DFT results

Formula, System, Functional, Remark, Result
amorphous HfO₂ with 6.7 OH groups/nm², "surface O atom (bonded to 3 Hf, and to Hf of the adsorbate; 3.7 Å below the adsorbate-free surface's top heavy atom; one of 2 alike) beside intact adsorbed HfF4, adsorbed at a surface density of 0.84 × 10¹⁴ per cm²", r2SCAN ΔSCF on r2SCAN+rVV10 geometries, "its lab check passed, but had no case like this; one small patch, and a learned potential made the glass", O 1s core-electron binding energy (CEBE) from the adsorbate-free substrate's vacuum level on a scale anchored to one measured line 534.96 eV; ΔEB(O 1s) relative to the substrate line 0.62 eV; initial-state contribution to the substrate-referenced oxygen 1s binding-energy shift 0.42 eV; screening component of the substrate-referenced oxygen 1s binding-energy shift 0.20 eV
amorphous InGaZnO₄ with 6.9 OH groups/nm², surface O atom (bonded to H and Ga; donating an H bond to O; level with the surface's top heavy atom), PBEsol ΔSCF on r2SCAN+rVV10 geometries, "its lab check passed, but had no case like this; one small patch, and a learned potential made the glass; the surface is metastable, as it has a lower form", "O 1s binding energy (referenced to the vacuum level, calibrated to one measured line) 536.08 eV; ΔEB(O 1s) relative to the substrate line 1.43 eV"
uncovered (111) face of CoSi₂ with a terminal silicon–cobalt–silicon trilayer, "O atom (bonded to O, and to Si and Co of the surface; one of 2 alike) of intact adsorbed O3, adsorbed at a surface density of 0.91 × 10¹⁴ per cm²", PBEsol ΔSCF on r2SCAN+rVV10 geometries, "its lab check passed, but had no case like this; at best metastable, as a reacted form is lower", "O 1s binding energy (referenced to the Fermi level, calibrated to one measured line) 531.93 eV"
F-terminated amorphous SiO₂ (4.1 F nm⁻²), "surface O atom (bonded to Si, and to Mo of the adsorbate; 0.1 Å above the adsorbate-free surface's top heavy atom) beside reacted MoOCl4 (split into Cl3MoO (on O) and Cl (on Si)), adsorbed at a surface density of 0.69 × 10¹⁴ per cm²", HSE06 ΔSCF on r2SCAN+rVV10 geometries, "its lab check passed, but had no case like this; one small patch, and a learned potential made the glass; the surface is metastable, as it has a lower form; other products may be lower", O 1s core-electron binding energy (CEBE) from the adsorbate-free substrate's vacuum level on a scale anchored to one measured line 538.05 eV; ΔEB(O 1s) relative to the substrate line -0.75 eV
clean TiN(100) surface, "O atom (bonded to H and C, and to Ti of the surface; donating an H bond to N) of intact adsorbed EtOH, adsorbed at a surface density of 0.86 × 10¹⁴ per cm²", PBEsol ΔSCF on r2SCAN+rVV10 geometries, "its lab check passed, but had no case like this; the hole is probably overscreened in this small cell", "O 1s binding energy (referenced to the Fermi level, calibrated to one measured line) 534.12 eV"
pristine cobalt (0001) substrate, "O atom (in C5O5W; bonded to C, and to Co of the surface; O-C 1.21 Å, O-surface Co 2.15 Å) of reacted W(CO)6 (split into C5O5W (on Co) and CO (on Co)), adsorbed at a surface density of 1.19 × 10¹⁴ per cm²", PBEsol ΔSCF on r2SCAN+rVV10 geometries, "its lab check passed, but had no case like this; other products may be lower", "O 1s binding energy (referenced to the Fermi level, calibrated to one measured line) 531.47 eV"
"(2×2)-O/Ru(0001) (0.25 ML, hcp hollow)", "O atom (bonded to N) of intact adsorbed NO, adsorbed at a surface density of 0.99 × 10¹⁴ per cm²", r2SCAN ΔSCF on r2SCAN+rVV10 geometries, -, "O 1s binding energy (referenced to the Fermi level, calibrated to one measured line) 532.20 eV"
pristine rhodium (111) substrate, "O atom (bonded to Ru, and to 3 Rh of the surface) of intact adsorbed RuO4, adsorbed at a surface density of 1.01 × 10¹⁴ per cm²", r2SCAN ΔSCF on r2SCAN+rVV10 geometries, "its lab check passed, but had no case like this; partly dissociated, with a bond stretched by over 18%; at best metastable, as a reacted form is lower", "O 1s binding energy (referenced to the Fermi level, calibrated to one measured line) 529.69 eV"
pristine copper (111) substrate, "O atom (in CH3O; bonded to C, and to 3 Cu of the surface) of reacted Ge(OMe)4 (split into C3H9GeO3 (on Cu) and CH3O (on Cu)), adsorbed at a surface density of 1.14 × 10¹⁴ per cm²", RPBE ΔSCF on r2SCAN+rVV10 geometries, "its lab check passed, but had no case like this; other products may be lower", "O 1s binding energy (referenced to the Fermi level, calibrated to one measured line) 530.96 eV"
amorphous HfO2 between TiN(001) electrodes with 5.2 more O per nm², added O atom (bonded to 2 Ti at 1.87 to 1.90 Å and 1 Hf at 2.09 Å; 1.5 Å into the amorphous HfO2 from the electrode's outer plane) at interstitial O (1.5 Å into the amorphous HfO2 from the electrode's outer plane) in a stack, PBEsol ΔSCF on r2SCAN geometries, "atoms' shifts narrowly missed their lab check; one small model of the interface; the stack has a lower, rebuilt form; includes a wider rearrangement of the stack; atoms move off their sites; the oxide's binding energies are probably too high", "O 1s binding energy relative to the Fermi level, calibrated to one measured line 529.86 eV"
gaseous tetrakis(tert-butoxo)tin (Sn(OtBu)4), "O atom (bonded to C and Sn; one of 4 alike), single molecule in vacuum", PBEsol ΔSCF on r2SCAN+rVV10 geometries, -, "O 1s binding energy (referenced to the vacuum level, calibrated to one measured line) 536.54 eV; O 1s BE shift from O with 2 bonded H neighbors in H₂O vapor -3.36 eV"
hydroxylated m-ZrO₂(1̄11) at a bridging OH coverage of 4.5 nm⁻², "O atom (in CHO2; bonded to C, and to Zr of the surface; one of 2 alike) of reacted HCOOH (split into CHO2 (on Zr) and H (on O)), adsorbed at a surface density of 0.75 × 10¹⁴ per cm²", r2SCAN ΔSCF on r2SCAN+rVV10 geometries, "its lab check passed, but had no case like this; other products may be lower", O 1s core-electron binding energy (CEBE) from the adsorbate-free substrate's vacuum level on a scale anchored to one measured line 537.13 eV; ΔEB(O 1s) relative to the substrate line 2.47 eV; initial-state contribution to the substrate-referenced oxygen 1s binding-energy shift 1.20 eV; screening component of the substrate-referenced oxygen 1s binding-energy shift 1.27 eV
clean (0001) face of Al₂O₃ in the alpha phase, "surface O atom (bonded to 2 Al, and to Si of the adsorbate; 0.3 Å above the adsorbate-free surface's top heavy atom) beside intact adsorbed SiH2(NHtBu)2, adsorbed at a surface density of 0.73 × 10¹⁴ per cm²", PBEsol ΔSCF on r2SCAN+rVV10 geometries, "its lab check passed, but had no case like this; partly dissociated, with a bond stretched by over 18%; a bond of the surface opens", O 1s core-electron binding energy (CEBE) from the adsorbate-free substrate's vacuum level on a scale anchored to one measured line 536.77 eV; ΔEB(O 1s) relative to the substrate line 1.31 eV
Si(100)-(2×1) slab with one OH at the same end of every dimer in a row and one H at the opposite end, "O atom (in C2H4O2; bonded to C, and to Si of the surface) of reacted acetic acid (inserted into a surface Si-Si bond), adsorbed at a surface density of 0.85 × 10¹⁴ per cm²", r2SCAN ΔSCF on r2SCAN+rVV10 geometries, other products may be lower, O 1s core-electron binding energy (CEBE) from the adsorbate-free substrate's vacuum level on a scale anchored to one measured line 536.19 eV
W(110)–monoclinic HfO₂(010)–W(110) junction with O added at an areal density of 5.6 nm⁻², added O atom (bonded to 1 Hf at 2.00 Å and 2 W at 2.03 to 2.09 Å; 1.5 Å into the monoclinic HfO2(010) from the electrode's outer plane) at interstitial O (1.5 Å into the monoclinic HfO2(010) from the electrode's outer plane) in a stack, PBEsol ΔSCF on r2SCAN geometries, atoms' shifts narrowly missed their lab check; one small model of the interface; the oxide's binding energies are probably too high, "O 1s binding energy relative to the Fermi level, calibrated to one measured line 530.58 eV"
"(111) facet of MgO, hydroxylated to 13.1 bridging OH per nm²", surface O atom (bonded to H and 3 Mg; level with the surface's top heavy atom; one of 12 alike), PBEsol ΔSCF on r2SCAN+rVV10 geometries, -, "O 1s binding energy (referenced to the vacuum level, calibrated to one measured line) 534.40 eV; ΔEB(O 1s) relative to the substrate line 2.04 eV"
bare W(110), "O atom (bonded to C, and to W of the surface) of intact adsorbed Mo(CO)6, coverage 0.88 per nm²", RPBE ΔSCF on r2SCAN+rVV10 geometries, "its lab check passed, but had no case like this; at best metastable, as a reacted form is lower", "O 1s binding energy (referenced to the Fermi level, calibrated to one measured line) 530.65 eV"
"GaN(0001), with OH on three in four of the top Ga atoms and H2O on the rest", "surface O atom (bonded to Ga, and to Mo of the adsorbate; 0.1 Å below the adsorbate-free surface's top heavy atom) beside the adsorbed product of the step O-H* + MoO2Cl2 → O-MoO2Cl* + HCl, coverage 0.95 per nm²", HSE06 ΔSCF on r2SCAN+rVV10 geometries, "its lab check passed, but had no case like this; the slab has an unscreened polarization field; the surface is metastable, as it has a lower form; the slab's own field lowers the top's lines by roughly 0.2 eV against the substrate's; the product may have lower forms", O 1s core-electron binding energy (CEBE) from the adsorbate-free substrate's vacuum level on a scale anchored to one measured line 535.03 eV
"O-covered Mo(110) (0.50 ML, threefold sites, 2×1)", "surface O atom (bonded to 3 Mo, and to Si of the adsorbate; 0.2 Å above the adsorbate-free surface's top heavy atom; one of 2 alike) beside reacted trisilylamine (split into H6NSi3 (on Mo and O) and 3 × H (on Mo)), adsorbed at a surface density of 0.89 × 10¹⁴ per cm²", RPBE ΔSCF on r2SCAN+rVV10 geometries, "its lab check passed, but had no case like this; other products may be lower", "O 1s binding energy (referenced to the Fermi level, calibrated to one measured line) 531.60 eV"
Ir(111)-(2×2) with 0.25 ML of O in fcc sites, "O atom (bonded to 3 Ir of the surface) of adsorbed atomic O, adsorbed at a surface density of 0.98 × 10¹⁴ per cm²", RPBE ΔSCF on r2SCAN+rVV10 geometries, -, "O 1s binding energy (referenced to the Fermi level, calibrated to one measured line) 530.23 eV"
clean cubic TaN(100) in a distorted geometry, "O atom (bonded to C, and to Ta of the surface; O-C 1.28 Å, O-surface Ta 2.10 Å; one of 2 alike) of intact adsorbed Mo(CO)6, adsorbed at a surface density of 0.65 × 10¹⁴ per cm²", RPBE ΔSCF on r2SCAN+rVV10 geometries, "its lab check passed, but had no case like this; the thin slab distorts; the surface is metastable, as it has a lower form; the slab is probably too thin, so it may be 0.4 eV off", "O 1s binding energy (referenced to the Fermi level, calibrated to one measured line) 531.60 eV"
gaseous formaldehyde (HCHO), "O atom (bonded to C), isolated molecule", PBEsol ΔSCF on r2SCAN+rVV10 geometries, -, "O 1s binding energy (referenced to the vacuum level, calibrated to one measured line) 539.61 eV; O 1s BE shift from O with 2 bonded H neighbors in H₂O vapor -0.29 eV"
bare (0001) β-Si₃N₄, "O atom (bonded to 2 Si of the surface) of adsorbed atomic O, adsorbed at a surface density of 0.67 × 10¹⁴ per cm²", r2SCAN ΔSCF on r2SCAN+rVV10 geometries, "its lab check passed, but had no case like this; the surface is metastable, as it has a lower form; a bond of the surface opens", O 1s core-electron binding energy (CEBE) from the adsorbate-free substrate's vacuum level on a scale anchored to one measured line 537.25 eV
clean NiAl(110) surface, "O atom (bonded to C, and to Al of the surface) of intact adsorbed acetic acid, adsorbed at a surface density of 1.08 × 10¹⁴ per cm²", RPBE ΔSCF on r2SCAN+rVV10 geometries, "its lab check passed, but had no case like this; at best metastable, as a reacted form is lower", "O 1s binding energy (referenced to the Fermi level, calibrated to one measured line) 532.61 eV"